First-principles data

r2SCAN molecular dynamics predicts that a recoiling Se atom in WSe2 (2H polytype, bonded to 3 W, 150-atom cell at 0 K, at r2SCAN+rVV10's lattice, kicked along [-0.18 -0.82 1 0.12], 50° from pointing at a bonded neighbour, on a line that passes 0.8 Å from the W atom 4.1 Å ahead) (remark: not checked against measurements; from the kinematics of one head-on collision with a free atom) has a minimum incident H ion energy to transfer the threshold displacement energy (any surviving defect) of 986 eV, a minimum incident He ion energy to transfer the threshold displacement energy (any surviving defect) of 267 eV, a minimum incident B ion energy to transfer the threshold displacement energy (any surviving defect) of 116 eV, a minimum incident F ion energy to transfer the threshold displacement energy (any surviving defect) of 78.5 eV, a minimum incident Ar ion energy to transfer the threshold displacement energy (any surviving defect) of 55.0 eV and a minimum incident As ion energy to transfer the threshold displacement energy (any surviving defect) of 49.1 eV.
r2SCAN molecular dynamics gives a PKA on the Sb sublattice of diantimony tritelluride (Sb2Te3) (tetradymite structure, primary knock-on atom coordinated by 6 Te, 140-atom simulation cell at 0 K with the r2SCAN+rVV10 lattice, Miller-Bravais recoil direction [-0.84 1 -0.16 -0.28], 14° from the nearest bond direction, straight-line path passing 0.8 Å from the Te atom 3.1 Å ahead) (remark: not checked against measurements; from the kinematics of one head-on collision with a free atom) a minimum incident H ion energy to transfer the threshold displacement energy (any surviving defect) of 319 eV, a minimum incident He ion energy to transfer the threshold displacement energy (any surviving defect) of 84.4 eV, a minimum incident B ion energy to transfer the threshold displacement energy (any surviving defect) of 34.7 eV, a minimum incident F ion energy to transfer the threshold displacement energy (any surviving defect) of 22.3 eV, a minimum incident Ar ion energy to transfer the threshold displacement energy (any surviving defect) of 14.0 eV and a minimum incident As ion energy to transfer the threshold displacement energy (any surviving defect) of 11.0 eV.
r2SCAN molecular dynamics predicts that a PKA on the Ga sublattice of gallium monophosphide (GaP) [F-43m] (primary knock-on atom with 4 bonds to phosphorus, 0 K simulation cell of 144 atoms, launched roughly 3° off [111] and 3° from head-on toward a bonded neighbor, launch line passing 0.1 Å from the phosphorus atom 2.4 Å ahead) (remark: not checked against measurements; from the kinematics of one head-on collision with a free atom) has a minimum incident H ion energy to transfer the threshold displacement energy (any surviving defect) of 244 eV, a minimum incident He ion energy to transfer the threshold displacement energy (any surviving defect) of 66.7 eV, a minimum incident B ion energy to transfer the threshold displacement energy (any surviving defect) of 29.5 eV, a minimum incident F ion energy to transfer the threshold displacement energy (any surviving defect) of 20.4 eV, a minimum incident Ar ion energy to transfer the threshold displacement energy (any surviving defect) of 14.8 eV and a minimum incident As ion energy to transfer the threshold displacement energy (any surviving defect) of 13.7 eV.